Computed values

When SrAgIn3 [I4mm, no. 107] is calculated with r²SCAN (remark: metallic, and in good metals electrons carry most of the heat), the bulk over shear modulus is 2.44, the longitudinal sound speed is 3.34 km/s, the transverse sound speed is 1.72 km/s, the mean sound speed is 1.93 km/s, the Debye temperature is 192 K and the minimum lattice thermal conductivity is 0.42 W/(m K).
We ran r²SCAN on Sr8Rh5 [Pm-3m, no. 221] (remark: metallic, and in good metals electrons carry most of the heat) and found that its bulk over shear modulus is 2.71, its longitudinal sound speed is 3.27 km/s, its transverse sound speed is 1.62 km/s, its mean sound speed is 1.82 km/s, its Debye temperature is 176 K and its minimum lattice thermal conductivity is 0.38 W/(m K).
When SrCo2B2 [I4/mmm, no. 139] is calculated with r²SCAN (remark: metallic, and in good metals electrons carry most of the heat), the bulk over shear modulus is 1.46, the longitudinal sound speed is 6.17 km/s, the transverse sound speed is 3.69 km/s, the mean sound speed is 4.08 km/s, the Debye temperature is 509 K and the minimum lattice thermal conductivity is 1.3 W/(m K).
When SrCa2Zn2In2 [R-3m] is calculated with r²SCAN (remark: metallic, and in good metals electrons carry most of the heat), the bulk over shear modulus is 1.33, the longitudinal sound speed is 3.94 km/s, the transverse sound speed is 2.42 km/s, the mean sound speed is 2.67 km/s, the Debye temperature is 261 K and the minimum lattice thermal conductivity is 0.53 W/(m K).
When L21 Ni2MnGe is calculated with r²SCAN (remark: metallic, and in good metals electrons carry most of the heat), the bulk over shear modulus is 4.94, the longitudinal sound speed is 5.10 km/s, the transverse sound speed is 2.04 km/s, the mean sound speed is 2.31 km/s, the Debye temperature is 300 K and the minimum lattice thermal conductivity is 0.97 W/(m K).
When CaBi2TeO8 [Cmmm, no. 65] is calculated with r²SCAN (remark: metallic, and in good metals electrons carry most of the heat), the bulk over shear modulus is 2.34, the longitudinal sound speed is 5.53 km/s, the transverse sound speed is 2.89 km/s, the mean sound speed is 3.23 km/s, the Debye temperature is 397 K and the minimum lattice thermal conductivity is 1.1 W/(m K).
We ran r²SCAN on VNiB3 [Cmcm, no. 63] (remark: metallic, and in good metals electrons carry most of the heat) and found that its bulk over shear modulus is 1.54, its longitudinal sound speed is 9.43 km/s, its transverse sound speed is 5.56 km/s, its mean sound speed is 6.16 km/s, its Debye temperature is 924 K and its minimum lattice thermal conductivity is 2.9 W/(m K).
We ran r²SCAN on Ca2Sc2CBi2 [I4/mmm, no. 139] (remark: metallic, and in good metals electrons carry most of the heat) and found that its bulk over shear modulus is 1.45, its longitudinal sound speed is 4.46 km/s, its transverse sound speed is 2.67 km/s, its mean sound speed is 2.95 km/s, its Debye temperature is 303 K and its minimum lattice thermal conductivity is 0.65 W/(m K).
When DyNiSn [P-62m] is calculated with r²SCAN (remark: metallic, and in good metals electrons carry most of the heat), the bulk over shear modulus is 1.75, the longitudinal sound speed is 4.37 km/s, the transverse sound speed is 2.49 km/s, the mean sound speed is 2.76 km/s, the Debye temperature is 305 K and the minimum lattice thermal conductivity is 0.71 W/(m K).
We ran r²SCAN on YRu4B4 [P42/n, no. 86] (remark: metallic, and in good metals electrons carry most of the heat) and found that its bulk over shear modulus is 2.77, its longitudinal sound speed is 6.71 km/s, its transverse sound speed is 3.32 km/s, its mean sound speed is 3.72 km/s, its Debye temperature is 480 K and its minimum lattice thermal conductivity is 1.4 W/(m K).
We ran r²SCAN on La2CoCuAg [P21/m] (remark: metallic, and in good metals electrons carry most of the heat) and found that its bulk over shear modulus is 2.78, its longitudinal sound speed is 3.32 km/s, its transverse sound speed is 1.64 km/s, its mean sound speed is 1.84 km/s, its Debye temperature is 191 K and its minimum lattice thermal conductivity is 0.45 W/(m K).
We ran r²SCAN on Mn6Ni16As7 [Fm-3m] (remark: metallic, and in good metals electrons carry most of the heat) and found that its bulk over shear modulus is 2.30, its longitudinal sound speed is 5.71 km/s, its transverse sound speed is 3.00 km/s, its mean sound speed is 3.35 km/s, its Debye temperature is 432 K and its minimum lattice thermal conductivity is 1.2 W/(m K).
We ran r²SCAN on Ba2Pt3O8 [R-3m, no. 166] and found that its bulk over shear modulus is 3.59, its longitudinal sound speed is 4.47 km/s, its transverse sound speed is 2.02 km/s, its mean sound speed is 2.27 km/s, its Debye temperature is 271 K and its minimum lattice thermal conductivity is 0.76 W/(m K).
When HgIBr [Cmc21, no. 36] is calculated with r2SCAN+rVV10, the bulk over shear modulus is 2.09, the longitudinal sound speed is 1.73 km/s, the transverse sound speed is 0.93 km/s, the mean sound speed is 1.04 km/s, the Debye temperature is 94 K and the minimum lattice thermal conductivity is 0.18 W/(m K).
When RuAl12 [Im-3, no. 204] is calculated with r²SCAN (remark: metallic, and in good metals electrons carry most of the heat), the bulk over shear modulus is 1.47, the longitudinal sound speed is 7.56 km/s, the transverse sound speed is 4.52 km/s, the mean sound speed is 5.00 km/s, the Debye temperature is 591 K and the minimum lattice thermal conductivity is 1.5 W/(m K).
We ran r²SCAN on PbB2O3F2 [P31m] and found that its bulk over shear modulus is 1.27, its longitudinal sound speed is 4.94 km/s, its transverse sound speed is 3.06 km/s, its mean sound speed is 3.38 km/s, its Debye temperature is 460 K and its minimum lattice thermal conductivity is 1.3 W/(m K).
When RuOBr2 [Immm, no. 71] is calculated with r2SCAN+rVV10, the bulk over shear modulus is 1.55, the longitudinal sound speed is 4.12 km/s, the transverse sound speed is 2.43 km/s, the mean sound speed is 2.69 km/s, the Debye temperature is 292 K and the minimum lattice thermal conductivity is 0.66 W/(m K).
When Cu10Zn4FeGe5S20 [C2, no. 5] is calculated with r²SCAN, the bulk over shear modulus is 2.28, the longitudinal sound speed is 5.48 km/s, the transverse sound speed is 2.89 km/s, the mean sound speed is 3.23 km/s, the Debye temperature is 363 K and the minimum lattice thermal conductivity is 0.90 W/(m K).
When MgZnGa5 [P4/mmm] is calculated with r²SCAN (remark: metallic, and in good metals electrons carry most of the heat), the bulk over shear modulus is 5.94, the longitudinal sound speed is 3.56 km/s, the transverse sound speed is 1.32 km/s, the mean sound speed is 1.50 km/s, the Debye temperature is 170 K and the minimum lattice thermal conductivity is 0.50 W/(m K).
When Sr2Cu4SnAs3 [P-4m2, no. 115] is calculated with r²SCAN (remark: metallic, and in good metals electrons carry most of the heat), the bulk over shear modulus is 2.12, the longitudinal sound speed is 4.39 km/s, the transverse sound speed is 2.36 km/s, the mean sound speed is 2.64 km/s, the Debye temperature is 292 K and the minimum lattice thermal conductivity is 0.70 W/(m K).
We ran r²SCAN on ZrPd12In3 [P4/mmm, no. 123] (remark: metallic, and in good metals electrons carry most of the heat) and found that its bulk over shear modulus is 3.18, its longitudinal sound speed is 4.59 km/s, its transverse sound speed is 2.16 km/s, its mean sound speed is 2.43 km/s, its Debye temperature is 287 K and its minimum lattice thermal conductivity is 0.78 W/(m K).
We ran r²SCAN on CuCrHfS4 [Imma] and found that its bulk over shear modulus is 2.17, its longitudinal sound speed is 5.25 km/s, its transverse sound speed is 2.80 km/s, its mean sound speed is 3.13 km/s, its Debye temperature is 351 K and its minimum lattice thermal conductivity is 0.86 W/(m K).
We ran r²SCAN on La2YInC [P4/mmm, no. 123] (remark: metallic, and in good metals electrons carry most of the heat) and found that its bulk over shear modulus is 1.42, its longitudinal sound speed is 4.58 km/s, its transverse sound speed is 2.76 km/s, its mean sound speed is 3.05 km/s, its Debye temperature is 302 K and its minimum lattice thermal conductivity is 0.62 W/(m K).
When La2FePtO6 [P-1] is calculated with r2SCAN+U, the bulk over shear modulus is 4.78, the longitudinal sound speed is 4.96 km/s, the transverse sound speed is 2.00 km/s, the mean sound speed is 2.27 km/s, the Debye temperature is 290 K and the minimum lattice thermal conductivity is 0.92 W/(m K).